harmonic transition-state theory on optB88-vdW//rev-vdW-DF2 run on HCOOH* dissociation to CHOH* + O* on CH2CHCH2/Ir(111) with 2.9 CH2CHCH2 species/nm², surface cell area 1.03 nm² (remark: the same calculation in rev-vdW-DF2 missed its lab check on clean surfaces' barriers; any barrier to entering the layer is left out) finished: log10 of the reactive sticking probability at 300 °C, assuming no blocking by the layer = -7.5
harmonic transition-state theory on RPBE//rev-vdW-DF2 run on surface reaction O2(a) → 2 O(a) on ruthenium (0001) precovered with 3.1 Me-amd per square nanometre, 1.59 nm² cell, Me-amd: N,N'-dimethylacetamidinate (remark: any barrier to entering the layer is left out) finished: log10 of the reactive sticking probability at 300 °C, assuming no blocking by the layer = 0.0
harmonic transition-state theory on RPBE//rev-vdW-DF2 run on decomposition of surface-bound HCOOH to surface-bound HCOO and H on Mo(321) with 7.2 coadsorbed Cl atoms per nm², surface cell area 1.11 nm² (remark: any barrier to entering the layer is left out) finished: log10 of the reactive sticking probability at 300 °C, assuming no blocking by the layer = -8.2